formula & case & method & result \\
\hline
aqueous [Pd(C6H5N3)(H2O)3]²⁺ & square planar, singlet, ligand bound by 1 ring N, protonated at ring N; ligand, in any protonation state: benzotriazole & ωB97M-V/SMD//B3LYP-D4 with no outer waters & HOMO energy -9.482 eV; E(LUMO) (may correspond to a diffuse state) -0.885 eV; ΔG$_{solv}$ (implicit solvent) -842.4 kJ/mol; molecular dipole moment referenced to the center of mass 8.09 D \\
[Ce(SO$_4$)$_2$(H$_2$O)$_5$] (solvent: water) & distorted capped square antiprismatic, singlet, ligand bound by 4 sulfuryl O; ligand, in any protonation state: sulfate & ωB97M-V/SMD//B3LYP-D4 with no outer waters & HOMO energy -10.540 eV; E(LUMO) (may correspond to a diffuse state) -2.411 eV; ΔG$_{solv}$ (implicit solvent) -470.6 kJ/mol; dipole magnitude 35.21 D \\
[Co(NH$_3$)$_3$(OH)(H$_2$O)$_2$]2+ cation in aqueous media & octahedral, S = 0 & ωB97M-V/SMD//B3LYP-D4 with no outer waters & HOMO energy -10.339 eV; E(LUMO) (may correspond to a diffuse state) 0.081 eV; ΔG$_{solv}$ (implicit solvent) -931.1 kJ/mol; molecular dipole moment referenced to the center of mass 7.31 D \\
aqueous C10H18N2O8²⁺ & singlet, protonated at amine N ×2 and carboxyl O ×4; ligand, in any protonation state: ethylenediaminetetraacetate & ωB97M-V/SMD//B3LYP-D4 with no outer waters & HOMO energy -11.295 eV; E(LUMO) (may correspond to a diffuse state) 0.673 eV; ΔG$_{solv}$ (implicit solvent) -843.2 kJ/mol; molecular dipole moment referenced to the center of mass 4.21 D \\